Calculated properties

formula; symmetry; system; theory; remark; result
ordered Cs0.6Rb0.4I; #12; -; HISS; -; mean electron mass 0.36 m_e
SnTeS4; #31; Ga_Te center, 1/4 substitution; r2SCAN+D3(BJ)-ATM; doubtful; "net spin moment of the cell 0.451 μB; largest spin moment on one atom 0.057 μB"
Fe2Co3Pd3; #115; Rh_Co center (next to 2 Co, 4 Fe and 6 Pd), 1/12 substitution; PBEsol; -; "lattice constant a 3.704 Å; lattice constant c 7.290 Å; mean distance from the doped site to its 12 nearest neighbours 2.637 Å; change in volume per atom 0.981 %"
SrMg2N2; #99; Cu_Mg center, 25% Cu doping; HSE06; doubtful; "computed widest gap near the Fermi level 1.128 eV; computed gap between filled and empty levels 1.128 eV"
Cs2AgAuCl2Br4; #139; S_Cl center, 1/8 substitution; AM05; -; "computed widest gap near the Fermi level 0.269 eV; computed gap between filled and empty levels 0.000 eV"
RhZnSb; F-43m; -; PET-OMat-S (machine-learned potential); -; lowest optical phonon at the zone centre (negative if imaginary) 135.8 cm⁻¹
KThCuS3; #63; Va_S× center (6-fold site), 36-atom simulation cell, with respect to the elemental phases; HSE06; doubtful: it includes the strain energy of another functional's geometry; defect formation energy 4.5 eV
Zr2Co3Al; #194; (10-10) face, 13.1 Å thick film; r²SCAN; -; surface energy 2.5 J/m2
Nb8Mn5Fe3; #221; -; HSE06; -; computed band gap 0.0 eV
LaCoSb2; #129; (100) face, 4.3 Å thick film; WC; -; ionization energy 4.1 eV
Ni8N; Fm-3m; (111) surface, 16.4 Å film; HISS; doubtful: this k-mesh is coarse for a metal; work function 4.4 eV
Sr3MgO; Pm-3m; F substituting for O, 1 in 8; SevenNet-l3i5 (machine-learned potential); -; substitution energy -0.3 eV
Mg2ScPd2; P-3m1; -; HSE06; -; density of states within about 0.4 eV of the Fermi level 0.447 states/eV per atom
Ti2InN; #160; Va_In× center, 28-atom simulation cell, with respect to the elemental phases; LDA; doubtful: it includes the strain energy of another functional's geometry; defect formation energy 2.2 eV
Co2Ge (dicobalt germanide); #62; (100) face, 7.4 Å thick film; PBEsol; -; net moment 0.6 μB/atom
Ag4CuIn; P4/mmm; neutral Ag vacancy (12-fold site), 24-atom cell; HISS; -; density of states within about 0.4 eV of the Fermi level 0.256 states/eV per atom
Mg4NbRh5; #123; (110) face, 8.8 Å thick film; r2SCAN+D3(BJ); -; surface energy 2.1 J/m2
Ni6Zn2N; #225; (111) face, 16.6 Å thick film; BEEF-vdW; -; work function 5.4 eV
LaNiO3; #167; Fe_Ni center, 1/8 substitution; HSE06; doubtful: the cells may differ in a second way, such as a distortion that only some of them made, so their differences needn't come from the stated change; "density of states within about 0.4 eV of the Fermi level 0.056 states/eV per atom; largest spin moment on one atom 3.865 μB"
Pd5Au2Te; I4/mmm; (100) surface, 4.1 Å film; PET-OMAD-S (machine-learned potential); -; surface energy 1.3 J/m2
ZrTiCSe; #187; N_i× center, 32-atom host supercell; BLYP; -; density of states within about 0.4 eV of the Fermi level 0.336 states/eV per atom
BaCaZn; -; (100) film, about 14 Å thick (on the ordered crystal's own axes), with Mg for the outermost Ca; LDA; -; work function 1.8 eV
AgCoF4; #65; (010) face, 3.6 Å thick film; PBEsol+DMFT; not the ground state; "largest lasting moment of a d shell in the paramagnet 3.838 μB; largest instantaneous moment of a d shell 3.857 μB"
ordered PdSe0.5S1.5; #7; freestanding sheet, 3-layer; rVV10; -; ionization energy 5.0 eV
VInF3; #12; (010) face, 8.0 Å thick film; HSEsol; -; net moment 0.5 μB/atom
Cu3PSe4 (copper selenophosphate); #215; -; OFR2; -; density of states within about 0.4 eV of the Fermi level 0.388 states/eV per atom
Sc3Zr; #123; (110) face, 11.3 Å thick film; r²SCAN; -; density of states within about 0.2 eV of the Fermi level 1.696 states/eV per atom
ordered InAs0.75Sb0.25; #121; Va_As× center (site 1 of 2), 32-atom simulation cell, with respect to the elemental phases; PBEsol; -; defect formation energy 2.3 eV
HfNiAuAl; P-3m1; -; WC; doubtful: it includes the strain energy of another functional's geometry; energy of formation -0.6 eV/atom
PbCdOCl2; #14; (010) face, 12.0 Å thick film; r²SCAN; -; surface energy 0.2 J/m2
ordered PbS0.2Te0.8; #12; (010) face, 9.0 Å thick film; HSE06; -; ionization energy 4.9 eV
Pd5Ag; #123; -; HSE03; -; density of states within about 0.4 eV of the Fermi level 1.022 states/eV per atom